Relaxed structures from a DFT study of Sn at the coincidence interface of Mo(110) with Ti(0001)

They can include metastable forms and reference structures, such as a clean host or a free molecule. Learned potentials proposed many of the starting structures, and made any amorphous part.

A periodic cell (Mo89SnTi56), relaxed in r2SCAN with the first 29 atoms held:
146
Lattice="0 7.7175 0 -13.6428 0 0 -0.4604 0.2847 22.5876" pbc="T T T"
Ti -8.291 3.054 19.287
Ti -9.329 5.986 19.28
Ti -10.351 1.197 19.369
Ti -13.25 1.734 19.386
Ti -2.464 1.994 19.376
Ti -5.329 2.305 19.384
Ti -11.328 4.028 19.397
Ti -0.557 4.403 19.378
Ti -3.414 4.654 19.372
Ti -6.286 5.035 19.383
Ti -12.299 6.763 19.404
Ti -1.513 7.059 19.379
Ti -4.371 7.33 19.373
Ti -7.268 7.846 19.357
Mo -0.627 0.633 21.62
Mo -8.83 0.688 21.631
Mo -3.367 0.73 21.611
Mo -9.736 3.237 21.642
Mo -1.538 3.235 21.611
Mo -4.283 3.332 21.618
Mo -13.357 5.752 21.632
Mo -2.453 5.841 21.608
Mo -7.922 5.859 21.638
Mo -5.194 5.923 21.632
Mo -11.559 0.61 21.684
Mo -6.092 0.772 21.662
Mo -12.452 3.169 21.651
Mo -7.003 3.317 21.664
Mo -10.648 5.784 21.671
Mo -12.913 1.669 1.25
Mo -4.722 1.702 1.249
Mo -1.993 1.687 1.231
Mo -0.176 4.244 1.238
Mo -2.905 4.268 1.234
Mo -3.81 6.846 1.234
Mo -1.087 6.824 1.234
Mo -10.168 1.658 1.284
Mo -7.457 1.7 1.295
Mo -11.084 4.229 1.267
Mo -8.363 4.259 1.3
Mo -5.638 4.281 1.258
Mo -12 6.807 1.262
Mo -9.266 6.81 1.293
Mo -6.55 6.854 1.277
Mo -11.099 0.39 3.485
Mo -8.359 0.391 3.486
Mo -5.614 0.392 3.48
Mo -2.904 0.4 3.482
Mo -0.179 0.386 3.476
Mo -12.004 2.959 3.479
Mo -9.277 2.97 3.488
Mo -6.527 2.966 3.473
Mo -3.8 2.97 3.472
Mo -1.089 2.962 3.475
Mo -12.917 5.531 3.475
Mo -10.179 5.536 3.498
Mo -7.443 5.542 3.482
Mo -4.707 5.548 3.475
Mo -1.991 5.539 3.474
Mo -7.463 1.643 5.658
Mo -12.917 1.673 5.719
Mo -10.191 1.663 5.703
Mo -4.713 1.683 5.731
Mo -1.984 1.665 5.713
Mo -8.35 4.239 5.716
Mo -0.178 4.236 5.72
Mo -11.105 4.252 5.703
Mo -5.597 4.285 5.661
Mo -2.887 4.255 5.714
Mo -12.01 6.813 5.714
Mo -9.279 6.815 5.7
Mo -6.53 6.822 5.702
Mo -3.792 6.823 5.715
Mo -1.084 6.816 5.722
Mo -11.081 0.35 7.919
Mo -8.366 0.409 7.917
Mo -11.987 2.929 7.936
Mo -9.342 2.958 7.904
Sn -6.528 2.982 7.946
Mo -12.9 5.501 7.948
Mo -10.178 5.528 7.904
Mo -7.489 5.611 7.922
Mo -5.596 0.335 7.952
Mo -2.889 0.367 7.973
Mo -0.165 0.374 7.956
Mo -1.077 2.943 7.966
Mo -3.72 2.96 7.963
Mo -4.715 5.527 7.96
Mo -1.979 5.534 7.97
Mo -12.898 1.583 10.139
Mo -8.331 4.262 10.115
Mo -12.002 6.742 10.127
Mo -6.522 6.882 10.137
Mo -10.175 1.641 10.186
Mo -7.462 1.638 10.184
Mo -1.98 1.641 10.193
Mo -4.734 1.744 10.161
Mo -13.802 4.157 10.165
Mo -11.084 4.2 10.154
Mo -2.888 4.252 10.196
Mo -5.618 4.354 10.21
Mo -9.272 6.8 10.176
Mo -1.069 6.76 10.181
Mo -3.798 6.852 10.193
Ti -2.902 0.4 12.412
Ti -5.752 0.679 12.403
Ti -11.753 2.308 12.436
Ti -0.994 2.775 12.429
Ti -3.855 3.049 12.424
Ti -6.718 3.386 12.41
Ti -12.721 5.082 12.419
Ti -1.945 5.45 12.429
Ti -4.796 5.735 12.448
Ti -7.707 6.165 12.398
Ti -13.68 7.803 12.423
Ti -8.729 1.315 12.526
Ti -9.705 4.21 12.498
Ti -10.755 7.142 12.486
Ti -7.314 0.297 14.722
Ti -2.485 2.027 14.74
Ti -5.396 2.484 14.713
Ti -8.315 3.153 14.742
Ti -11.366 3.873 14.746
Ti -0.559 4.336 14.745
Ti -3.447 4.733 14.749
Ti -6.38 5.239 14.707
Ti -9.346 6.031 14.737
Ti -1.527 7.046 14.74
Ti -4.404 7.476 14.737
Ti -10.394 1.116 14.757
Ti -13.255 1.616 14.753
Ti -12.319 6.602 14.756
Ti -6.682 3.525 17.048
Ti -2.882 0.377 17.062
Ti -5.756 0.798 17.051
Ti -8.662 1.303 17.067
Ti -11.68 2.142 17.096
Ti -0.959 2.676 17.065
Ti -3.852 3.071 17.06
Ti -9.704 4.167 17.054
Ti -12.646 4.911 17.098
Ti -1.918 5.394 17.058
Ti -4.808 5.792 17.053
Ti -7.647 6.257 17.052
Ti -10.721 7.04 17.078
Ti -13.631 7.657 17.081

A periodic cell (Mo90SnTi56), relaxed in r2SCAN with the first 29 atoms held:
147
Lattice="0 7.7175 0 -13.6428 0 0 -0.4604 0.2847 22.5876" pbc="T T T"
Ti -8.291 3.054 19.287
Ti -9.329 5.986 19.28
Ti -10.351 1.197 19.369
Ti -13.25 1.734 19.386
Ti -2.464 1.994 19.376
Ti -5.329 2.305 19.384
Ti -11.328 4.028 19.397
Ti -0.557 4.403 19.378
Ti -3.414 4.654 19.372
Ti -6.286 5.035 19.383
Ti -12.299 6.763 19.404
Ti -1.513 7.059 19.379
Ti -4.371 7.33 19.373
Ti -7.268 7.846 19.357
Mo -0.627 0.633 21.62
Mo -8.83 0.688 21.631
Mo -3.367 0.73 21.611
Mo -9.736 3.237 21.642
Mo -1.538 3.235 21.611
Mo -4.283 3.332 21.618
Mo -13.357 5.752 21.632
Mo -2.453 5.841 21.608
Mo -7.922 5.859 21.638
Mo -5.194 5.923 21.632
Mo -11.559 0.61 21.684
Mo -6.092 0.772 21.662
Mo -12.452 3.169 21.651
Mo -7.003 3.317 21.664
Mo -10.648 5.784 21.671
Mo -12.927 1.67 1.249
Mo -4.744 1.705 1.246
Mo -2.013 1.689 1.226
Mo -0.193 4.245 1.235
Mo -2.924 4.269 1.227
Mo -3.834 6.846 1.234
Mo -1.104 6.824 1.23
Mo -10.185 1.66 1.282
Mo -7.477 1.702 1.291
Mo -11.1 4.23 1.268
Mo -8.379 4.258 1.3
Mo -5.658 4.284 1.255
Mo -12.016 6.809 1.262
Mo -9.28 6.813 1.3
Mo -6.57 6.856 1.272
Mo -11.128 0.392 3.481
Mo -8.39 0.395 3.489
Mo -5.658 0.398 3.479
Mo -2.937 0.4 3.465
Mo -0.215 0.392 3.467
Mo -12.036 2.961 3.475
Mo -9.304 2.969 3.489
Mo -6.564 2.968 3.485
Mo -3.844 2.976 3.467
Mo -1.124 2.967 3.462
Mo -12.946 5.533 3.471
Mo -10.217 5.54 3.487
Mo -7.475 5.538 3.488
Mo -4.751 5.547 3.471
Mo -2.03 5.542 3.463
Mo -12.966 1.675 5.698
Mo -10.229 1.672 5.71
Mo -7.495 1.677 5.709
Mo -4.77 1.679 5.71
Mo -2.048 1.679 5.699
Mo -11.142 4.245 5.704
Mo -8.406 4.25 5.711
Mo -0.231 4.25 5.698
Mo -5.678 4.253 5.712
Mo -2.957 4.253 5.701
Mo -12.056 6.817 5.701
Mo -9.317 6.82 5.708
Mo -6.585 6.826 5.712
Mo -3.864 6.826 5.705
Mo -1.14 6.821 5.7
Mo -11.157 0.373 7.9
Mo -8.415 0.389 7.929
Mo -5.701 0.401 7.944
Mo -2.976 0.389 7.929
Mo -0.246 0.381 7.912
Mo -12.064 2.961 7.912
Mo -9.328 2.959 7.915
Mo -6.603 2.963 7.933
Mo -3.882 2.966 7.93
Mo -1.157 2.959 7.916
Mo -12.968 5.519 7.919
Mo -10.24 5.525 7.924
Mo -7.506 5.544 7.919
Mo -4.79 5.54 7.937
Mo -2.064 5.534 7.922
Mo -10.267 1.637 10.068
Mo -13.012 1.652 10.097
Mo -4.804 1.699 10.149
Mo -2.089 1.67 10.123
Mo -11.153 4.21 10.138
Mo -0.27 4.223 10.113
Mo -8.426 4.257 10.11
Mo -5.707 4.267 10.148
Mo -2.992 4.255 10.134
Mo -12.074 6.784 10.108
Mo -9.343 6.81 10.136
Mo -3.897 6.834 10.142
Mo -1.172 6.802 10.119
Mo -7.539 1.686 10.152
Mo -6.623 6.837 10.164
Ti -11.26 0.333 12.281
Ti -0.25 0.324 12.318
Ti -12.234 2.844 12.303
Ti -12.981 5.445 12.277
Ti -8.503 0.35 12.402
Ti -2.969 0.396 12.383
Ti -5.721 0.501 12.403
Ti -1.202 2.888 12.36
Ti -3.907 3.004 12.404
Ti -6.651 3.063 12.401
Ti -2.056 5.508 12.383
Ti -10.309 5.63 12.404
Ti -7.557 5.607 12.395
Ti -4.8 5.616 12.399
Sn -9.48 2.96 12.452
Ti -13.151 1.63 14.704
Ti -2.422 1.976 14.74
Ti -0.458 4.33 14.71
Ti -12.175 6.608 14.696
Ti -1.444 7.023 14.718
Ti -10.264 1.106 14.802
Ti -5.296 2.379 14.752
Ti -11.26 3.914 14.768
Ti -3.353 4.674 14.753
Ti -6.219 5.097 14.777
Ti -4.306 7.389 14.755
Ti -7.138 7.899 14.822
Ti -8.174 3.168 14.927
Ti -9.244 6.157 14.879
Ti -8.632 1.22 17.04
Ti -0.922 2.666 17.033
Ti -1.876 5.377 17.045
Ti -13.6 7.646 17.041
Ti -2.838 0.354 17.057
Ti -5.678 0.764 17.081
Ti -11.663 2.143 17.062
Ti -3.798 3.049 17.056
Ti -6.575 3.472 17.094
Ti -9.723 4.153 17.05
Ti -12.632 4.907 17.065
Ti -4.745 5.774 17.059
Ti -7.561 6.167 17.065
Ti -10.749 7.046 17.074

A slab (Mo89SnTi56, net moment 15.3 μB), relaxed in r2SCAN with the first 29 atoms held:
146
Lattice="0 7.7175 0 -13.6428 0 0 0 0 33.23" pbc="T T F"
Ti -8.291 3.054 13.339
Ti -9.329 5.986 13.331
Ti -7.268 0.128 13.408
Ti -10.351 1.197 13.42
Ti -13.25 1.734 13.438
Ti -2.464 1.994 13.427
Ti -5.329 2.305 13.435
Ti -11.328 4.028 13.448
Ti -0.557 4.403 13.429
Ti -3.414 4.654 13.423
Ti -6.286 5.035 13.434
Ti -1.513 7.059 13.43
Ti -4.371 7.33 13.424
Ti -12.299 6.763 13.455
Mo -11.559 0.61 15.735
Mo -0.627 0.633 15.671
Mo -8.83 0.688 15.682
Mo -3.367 0.73 15.662
Mo -6.092 0.772 15.713
Mo -12.452 3.169 15.702
Mo -9.736 3.237 15.693
Mo -1.538 3.235 15.662
Mo -7.003 3.317 15.715
Mo -4.283 3.332 15.669
Mo -13.357 5.752 15.683
Mo -10.648 5.784 15.722
Mo -2.453 5.841 15.659
Mo -7.922 5.859 15.689
Mo -5.194 5.923 15.683
Ti -2.847 0.353 6.504
Ti -5.769 0.868 6.513
Ti -8.691 1.435 6.55
Ti -0.886 2.575 6.523
Ti -3.814 3.097 6.499
Ti -6.745 3.623 6.52
Ti -12.584 4.786 6.545
Ti -1.867 5.322 6.513
Ti -4.791 5.839 6.507
Ti -7.72 6.386 6.532
Ti -13.556 7.542 6.534
Ti -11.605 2.02 6.558
Ti -9.654 4.204 6.572
Ti -10.627 6.973 6.574
Ti -7.359 0.355 8.718
Ti -13.22 1.524 8.728
Ti -2.489 2.037 8.697
Ti -5.395 2.555 8.691
Ti -8.324 3.121 8.739
Ti -11.281 3.735 8.743
Ti -0.55 4.272 8.716
Ti -3.461 4.776 8.698
Ti -6.381 5.313 8.699
Ti -12.252 6.491 8.736
Ti -1.523 7.015 8.702
Ti -4.43 7.521 8.697
Ti -10.293 0.976 8.757
Ti -9.305 5.91 8.756
Ti -2.871 0.361 11.105
Ti -5.747 0.801 11.103
Ti -0.94 2.64 11.118
Ti -3.835 3.068 11.106
Ti -6.678 3.531 11.103
Ti -9.682 4.139 11.145
Ti -1.906 5.366 11.109
Ti -4.792 5.789 11.104
Ti -7.64 6.263 11.126
Ti -13.61 7.616 11.133
Ti -8.655 1.305 11.155
Ti -11.662 2.091 11.158
Ti -12.624 4.868 11.151
Ti -10.697 6.998 11.151
Mo -13.368 1.957 17.89
Mo -10.632 1.95 17.924
Mo -7.925 1.989 17.936
Mo -5.19 1.994 17.884
Mo -2.458 1.978 17.863
Mo -11.542 4.519 17.912
Mo -8.826 4.548 17.944
Mo -0.635 4.532 17.875
Mo -6.107 4.572 17.896
Mo -3.366 4.558 17.867
Mo -12.457 7.096 17.901
Mo -9.726 7.104 17.942
Mo -7.016 7.142 17.909
Mo -4.279 7.134 17.873
Mo -1.545 7.113 17.871
Mo -11.558 0.685 20.139
Mo -8.819 0.691 20.131
Mo -6.09 0.69 20.12
Mo -3.364 0.694 20.104
Mo -0.645 0.68 20.107
Mo -12.464 3.254 20.128
Mo -9.737 3.261 20.14
Mo -6.996 3.261 20.129
Mo -4.273 3.268 20.107
Mo -1.546 3.258 20.109
Mo -13.374 5.825 20.119
Mo -10.651 5.832 20.142
Mo -7.912 5.831 20.138
Mo -5.182 5.841 20.111
Mo -2.458 5.834 20.104
Mo -5.18 1.973 22.342
Mo -2.455 1.98 22.341
Mo -6.093 4.544 22.349
Mo -3.364 4.55 22.337
Mo -0.64 4.553 22.347
Mo -4.275 7.121 22.337
Mo -1.541 7.126 22.348
Mo -13.371 1.984 22.357
Mo -10.642 1.968 22.364
Mo -7.922 1.968 22.362
Mo -11.555 4.546 22.356
Mo -8.824 4.541 22.361
Mo -12.469 7.124 22.357
Mo -9.738 7.109 22.368
Mo -7.004 7.114 22.355
Mo -11.557 0.689 24.598
Mo -8.823 0.665 24.593
Mo -6.092 0.684 24.579
Mo -3.364 0.691 24.574
Mo -0.642 0.71 24.582
Mo -6.996 3.242 24.576
Mo -12.471 3.257 24.584
Mo -9.75 3.262 24.612
Mo -4.276 3.265 24.581
Mo -1.555 3.273 24.585
Mo -13.358 5.832 24.605
Mo -10.641 5.839 24.588
Mo -7.907 5.821 24.596
Mo -5.179 5.827 24.583
Mo -2.462 5.851 24.567
Mo -10.573 1.903 26.708
Mo -7.904 1.916 26.723
Mo -13.344 2.024 26.739
Mo -5.189 1.985 26.703
Mo -2.452 1.981 26.709
Mo -8.724 4.489 26.701
Mo -6.086 4.536 26.726
Mo -3.369 4.551 26.725
Mo -0.74 4.607 26.7
Mo -9.765 7.073 26.741
Mo -7.005 7.109 26.711
Mo -4.266 7.103 26.704
Mo -12.538 7.196 26.706
Mo -1.558 7.176 26.721
Sn -11.555 4.549 27.235

A slab (Mo90SnTi56, net moment 13.4 μB), relaxed in r2SCAN with the first 29 atoms held:
147
Lattice="0 7.7175 0 -13.6428 0 0 0 0 33.23" pbc="T T F"
Ti -8.291 3.054 13.339
Ti -9.329 5.986 13.331
Ti -7.268 0.128 13.408
Ti -10.351 1.197 13.42
Ti -13.25 1.734 13.438
Ti -2.464 1.994 13.427
Ti -5.329 2.305 13.435
Ti -11.328 4.028 13.448
Ti -0.557 4.403 13.429
Ti -3.414 4.654 13.423
Ti -6.286 5.035 13.434
Ti -1.513 7.059 13.43
Ti -4.371 7.33 13.424
Ti -12.299 6.763 13.455
Mo -11.559 0.61 15.735
Mo -0.627 0.633 15.671
Mo -8.83 0.688 15.682
Mo -3.367 0.73 15.662
Mo -6.092 0.772 15.713
Mo -12.452 3.169 15.702
Mo -9.736 3.237 15.693
Mo -1.538 3.235 15.662
Mo -7.003 3.317 15.715
Mo -4.283 3.332 15.669
Mo -13.357 5.752 15.683
Mo -10.648 5.784 15.722
Mo -2.453 5.841 15.659
Mo -7.922 5.859 15.689
Mo -5.194 5.923 15.683
Sn -9.788 4.307 4.527
Ti -2.858 0.363 6.468
Ti -5.789 0.889 6.505
Ti -11.545 2.124 6.477
Ti -0.863 2.589 6.531
Ti -3.809 3.109 6.46
Ti -6.857 3.612 6.463
Ti -12.498 4.793 6.458
Ti -1.905 5.352 6.476
Ti -7.83 6.313 6.467
Ti -13.53 7.509 6.542
Ti -8.731 1.475 6.551
Ti -4.878 5.82 6.558
Ti -10.592 6.965 6.559
Ti -9.653 4.219 7.13
Ti -7.316 0.305 8.694
Ti -13.21 1.498 8.701
Ti -2.504 2.043 8.67
Ti -5.362 2.599 8.653
Ti -0.575 4.339 8.668
Ti -3.461 4.765 8.687
Ti -6.511 5.276 8.7
Ti -12.205 6.457 8.732
Ti -1.543 7.031 8.682
Ti -4.426 7.533 8.683
Ti -10.349 1.093 8.763
Ti -8.18 2.998 8.94
Ti -11.497 3.709 8.907
Ti -9.306 6.129 8.964
Ti -2.873 0.368 11.097
Ti -5.748 0.818 11.091
Ti -0.935 2.657 11.097
Ti -3.819 3.063 11.105
Ti -6.611 3.52 11.125
Ti -9.71 4.127 11.073
Ti -1.926 5.375 11.107
Ti -4.792 5.788 11.093
Ti -7.581 6.24 11.149
Ti -0.002 7.621 11.131
Ti -8.659 1.212 11.155
Ti -11.699 2.083 11.169
Ti -12.685 4.897 11.162
Ti -10.781 7.036 11.166
Mo -10.629 1.948 17.925
Mo -13.371 1.957 17.889
Mo -7.923 1.99 17.934
Mo -5.19 1.993 17.886
Mo -2.458 1.976 17.866
Mo -11.543 4.518 17.91
Mo -8.825 4.548 17.943
Mo -0.636 4.532 17.875
Mo -6.104 4.572 17.896
Mo -3.369 4.557 17.866
Mo -12.459 7.096 17.902
Mo -9.724 7.103 17.941
Mo -7.016 7.144 17.914
Mo -4.279 7.134 17.874
Mo -1.548 7.112 17.869
Mo -11.559 0.684 20.131
Mo -8.821 0.687 20.137
Mo -6.089 0.691 20.124
Mo -3.365 0.693 20.108
Mo -0.643 0.681 20.112
Mo -12.467 3.252 20.123
Mo -9.736 3.261 20.139
Mo -6.996 3.26 20.131
Mo -4.273 3.268 20.111
Mo -1.552 3.258 20.108
Mo -13.376 5.823 20.117
Mo -10.649 5.832 20.136
Mo -7.907 5.831 20.136
Mo -5.182 5.84 20.115
Mo -2.458 5.834 20.106
Mo -2.458 1.974 22.345
Mo -3.365 4.546 22.345
Mo -0.642 4.546 22.347
Mo -4.273 7.119 22.347
Mo -1.551 7.118 22.346
Mo -13.376 1.974 22.35
Mo -10.645 1.972 22.361
Mo -7.913 1.974 22.36
Mo -5.182 1.974 22.352
Mo -11.556 4.545 22.36
Mo -8.823 4.546 22.36
Mo -6.092 4.547 22.356
Mo -12.467 7.118 22.355
Mo -9.734 7.118 22.361
Mo -7.002 7.119 22.359
Mo -11.557 0.688 24.595
Mo -8.824 0.687 24.599
Mo -6.091 0.686 24.594
Mo -3.366 0.687 24.588
Mo -0.641 0.687 24.589
Mo -12.467 3.26 24.593
Mo -9.735 3.259 24.599
Mo -7.001 3.259 24.596
Mo -4.274 3.259 24.59
Mo -1.55 3.26 24.587
Mo -13.376 5.832 24.591
Mo -10.647 5.832 24.597
Mo -7.913 5.832 24.598
Mo -5.183 5.831 24.592
Mo -2.458 5.832 24.587
Mo -13.376 1.976 26.718
Mo -10.647 1.976 26.72
Mo -7.913 1.971 26.719
Mo -5.183 1.97 26.718
Mo -2.458 1.973 26.718
Mo -11.557 4.549 26.72
Mo -8.824 4.545 26.719
Mo -6.092 4.542 26.719
Mo -3.365 4.544 26.718
Mo -0.642 4.549 26.718
Mo -12.467 7.121 26.719
Mo -9.735 7.12 26.719
Mo -7.002 7.115 26.719
Mo -4.273 7.115 26.718
Mo -1.55 7.12 26.718

A slab (Mo90SnTi56, net moment 13.2 μB), relaxed in r2SCAN with the first 29 atoms held:
147
Lattice="0 7.7175 0 -13.6428 0 0 0 0 33.23" pbc="T T F"
Ti -8.291 3.054 13.339
Ti -9.329 5.986 13.331
Ti -7.268 0.128 13.408
Ti -10.351 1.197 13.42
Ti -13.25 1.734 13.438
Ti -2.464 1.994 13.427
Ti -5.329 2.305 13.435
Ti -11.328 4.028 13.448
Ti -0.557 4.403 13.429
Ti -3.414 4.654 13.423
Ti -6.286 5.035 13.434
Ti -1.513 7.059 13.43
Ti -4.371 7.33 13.424
Ti -12.299 6.763 13.455
Mo -11.559 0.61 15.735
Mo -0.627 0.633 15.671
Mo -8.83 0.688 15.682
Mo -3.367 0.73 15.662
Mo -6.092 0.772 15.713
Mo -12.452 3.169 15.702
Mo -9.736 3.237 15.693
Mo -1.538 3.235 15.662
Mo -7.003 3.317 15.715
Mo -4.283 3.332 15.669
Mo -13.357 5.752 15.683
Mo -10.648 5.784 15.722
Mo -2.453 5.841 15.659
Mo -7.922 5.859 15.689
Mo -5.194 5.923 15.683
Sn -1.023 2.715 4.434
Ti -2.784 0.438 6.407
Ti -3.72 3.098 6.413
Ti -12.674 4.715 6.441
Ti -5.732 0.864 6.534
Ti -8.678 1.444 6.513
Ti -11.697 2.005 6.469
Ti -6.762 3.639 6.473
Ti -1.828 5.295 6.484
Ti -4.747 5.782 6.529
Ti -7.721 6.378 6.506
Ti -13.584 7.575 6.488
Ti -9.719 4.19 6.612
Ti -10.622 6.996 6.556
Ti -0.891 2.581 7.03
Ti -5.411 2.618 8.647
Ti -7.374 0.349 8.696
Ti -10.269 1.018 8.713
Ti -8.305 3.109 8.721
Ti -11.392 3.689 8.715
Ti -3.378 4.708 8.704
Ti -6.393 5.312 8.682
Ti -12.209 6.443 8.682
Ti -1.551 7.101 8.671
Ti -4.404 7.472 8.678
Ti -2.686 1.963 8.849
Ti -9.307 5.919 8.753
Ti -13.08 1.405 8.874
Ti -0.508 4.459 8.876
Ti -0.949 2.625 11.03
Ti -2.896 0.329 11.116
Ti -5.739 0.812 11.079
Ti -3.882 3.081 11.113
Ti -6.703 3.533 11.099
Ti -9.689 4.137 11.129
Ti -1.944 5.384 11.118
Ti -4.813 5.778 11.105
Ti -7.64 6.273 11.121
Ti -10.707 7.027 11.141
Ti -13.625 7.546 11.121
Ti -8.65 1.301 11.151
Ti -11.624 2.089 11.162
Ti -12.566 4.869 11.153
Mo -10.629 1.949 17.925
Mo -13.37 1.958 17.888
Mo -7.923 1.991 17.935
Mo -5.19 1.994 17.886
Mo -2.457 1.976 17.867
Mo -11.542 4.519 17.91
Mo -8.825 4.548 17.943
Mo -0.635 4.533 17.876
Mo -6.104 4.572 17.895
Mo -3.368 4.557 17.866
Mo -12.458 7.098 17.902
Mo -9.724 7.103 17.941
Mo -7.016 7.144 17.914
Mo -4.278 7.135 17.875
Mo -1.548 7.112 17.87
Mo -11.558 0.685 20.131
Mo -8.821 0.688 20.137
Mo -6.088 0.692 20.123
Mo -3.365 0.694 20.108
Mo -0.642 0.682 20.113
Mo -12.466 3.253 20.123
Mo -9.736 3.263 20.139
Mo -6.996 3.261 20.131
Mo -4.273 3.27 20.111
Mo -1.551 3.259 20.108
Mo -13.375 5.824 20.118
Mo -10.649 5.833 20.137
Mo -7.907 5.832 20.136
Mo -5.181 5.84 20.115
Mo -2.457 5.835 20.106
Mo -2.457 1.975 22.346
Mo -3.364 4.548 22.345
Mo -0.641 4.548 22.347
Mo -4.272 7.12 22.347
Mo -1.55 7.12 22.346
Mo -13.375 1.975 22.35
Mo -10.644 1.974 22.362
Mo -7.912 1.975 22.36
Mo -5.181 1.975 22.352
Mo -11.555 4.546 22.36
Mo -8.822 4.547 22.361
Mo -6.091 4.548 22.356
Mo -12.466 7.12 22.355
Mo -9.733 7.119 22.361
Mo -7.001 7.12 22.359
Mo -11.556 0.689 24.595
Mo -8.823 0.688 24.599
Mo -6.09 0.688 24.594
Mo -3.365 0.689 24.588
Mo -0.64 0.689 24.589
Mo -12.466 3.262 24.593
Mo -9.734 3.261 24.599
Mo -7 3.261 24.596
Mo -4.273 3.261 24.59
Mo -1.549 3.261 24.587
Mo -13.374 5.834 24.591
Mo -10.646 5.834 24.597
Mo -7.911 5.834 24.598
Mo -5.181 5.833 24.592
Mo -2.457 5.834 24.587
Mo -13.375 1.978 26.719
Mo -10.645 1.978 26.72
Mo -7.912 1.972 26.72
Mo -5.181 1.972 26.718
Mo -2.456 1.975 26.718
Mo -8.823 4.547 26.719
Mo -6.091 4.544 26.719
Mo -3.364 4.546 26.718
Mo -11.556 4.55 26.72
Mo -0.641 4.55 26.718
Mo -12.466 7.123 26.719
Mo -9.734 7.122 26.72
Mo -7.001 7.117 26.72
Mo -4.272 7.117 26.718
Mo -1.549 7.122 26.718
